Cs2Cu3HfF12 (space group R-3m) / r2SCAN / electron mass (in the ab plane) 2.5 m_e
orthorhombic Mg3EuGe3 (space group Cmcm) / r2SCAN / plasma frequency 2.05 eV / rms Fermi velocity 4.43 ×10⁵ m/s / resistivity times mean free path 57.7 ×10⁻¹⁶ Ω m² / lowest plasma frequency 0.73 eV / highest plasma frequency 2.50 eV / resistivity times mean free path along best axis 38.3 ×10⁻¹⁶ Ω m²
NiRuP6 (space group C2/m) / HSE06 / computed band gap 0.00 eV
rhombohedral NiZnCs2F6 (space group R-3m) / r2SCAN+U / computed least direct gap 5.03 eV
hexagonal PtCaP (space group P-6m2) / r2SCAN / states at the Fermi level 0.39 per eV per atom
orthorhombic Zn3Pd2Ca3 (space group Cmcm) / r2SCAN / unscreened plasma energy of free electrons 3.74 eV / least unscreened plasma energy over polarisations 2.79 eV / lowest plasmon 11.05 eV / plasmonic quality −ε1/ε2 at 633 nm 0.75 / sunlight absorbed by an opaque piece 31 % / daylight through a 10 nm film 36 %
orthorhombic VIn2O5 (space group Cmcm) / r2SCAN+U / distance to the next valence band of its spin 0.00 eV
orthorhombic MnTi2 (space group Cmcm) / r2SCAN / plasma frequency 3.67 eV / rms Fermi velocity 3.13 ×10⁵ m/s / resistivity times mean free path 12.3 ×10⁻¹⁶ Ω m² / lowest plasma frequency 1.95 eV / highest plasma frequency 4.60 eV / resistivity times mean free path along best axis 7.66 ×10⁻¹⁶ Ω m²
monoclinic HfScSr2O6 (space group C2/m) / r2SCAN / states at Fermi level with spin-orbit coupling 0.65 per eV per atom
calcium ferrite-type Rh2NaO4 / r2SCAN / electrons per atom (filled shells, Rh 4d) 7.2 / band centre from the Fermi level (filled shells, Rh 4d) -3.08 eV / electrons per atom (filled shells, O 2p) 4.9 / band centre from the Fermi level (filled shells, O 2p) -4.55 eV
rhombohedral Fe12P5 (space group R32) / r2SCAN / bulk modulus 171 GPa
Ba2Se3 (space group I41md) / r2SCAN+rVV10 / electron density of states mass 3.4 m_e / effective density of conduction states at 300 K 1.6e+20 per cm³ / distance to the next conduction band 0.00 eV / hole mass 1.2 m_e / hole density of states mass 3.7 m_e / effective density of valence states at 300 K 1.8e+20 per cm³